DFT results

[r²SCAN+D3(BJ)] intermetallic BaCu2Bi4 in #65, (010)-plane biaxial strain: -1.6%: V/N = 27.5 Å³/atom
[r²SCAN+rVV10] Bi3SbTe6 in #160: V/N = 34.6 Å³/atom
[DFT (r2SCAN)] thallium copper titanium selenide (Tl2Cu2TiSe4) in #12: V/N = 22.5 Å³/atom
[DFT (LDA)] BeHg3S4 in P-43m: V/N = 21.4 Å³/atom
[DFT (r2SCAN)] Fe2GeSbZr2 in #122, spin-polarized, FM: V/N = 18.9 Å³/atom
[DFT (r2SCAN)] Mn3S2Se in #186: V/N = 23.6 Å³/atom
[PET-OMAD-S+D3(BJ) (machine-learned potential)] Rb2InGaAs2O in Cm, at 3 GPa: V/N = 22.3 Å³/atom
[rev-vdW-DF2] Ti4PtS10 in C2/m: V/N = 18.8 Å³/atom